monoclinic Ag3O6ScY2 (space group C2/m, No. 12) by r²SCAN+D3(BJ) (remark: doubtful) => directional harmonic mean hole mass ⟨1/m_h*⟩⁻¹ 0.811 m₀
monoclinic BeCd3Se2Te2 (space group C2, No. 5) by WC => directional harmonic mean hole mass ⟨1/m_h*⟩⁻¹ 0.206 m₀